{"formula": "vacuum-separated ZrO2 (110) slab containing 6 cation planes and constructed from the tetragonal structure (space group P42/nmc)", "case": "indices based on a 3.6 × 3.6 × 5.2 Å unit cell, bare surfaces", "xc": "r2SCAN+rVV10", "remark": "not checked against measurements; it may have no barrier to the lower form; only metastable", "polar displacement of the cations relative to the anions in the film's middle (in-plane magnitude) [Å]": 0.023, "polar displacement of the cations relative to the anions in the film's middle (out-of-plane magnitude) [Å]": 0.000}
{"formula": "free-standing (010) slab of antipolar orthorhombic (Pbca) Hf0.5Zr0.5O2 with 4 cation layers", "case": "pristine surface, alternating planes of hafnium and zirconium, indexed using lattice parameters 10.0, 5.2 and 5.1 Å", "xc": "r2SCAN+rVV10", "remark": "not checked against measurements", "polar displacement of the cations relative to the anions in the film's middle (in-plane magnitude) [Å]": 0.152, "polar displacement of the cations relative to the anions in the film's middle (out-of-plane magnitude) [Å]": 0.007}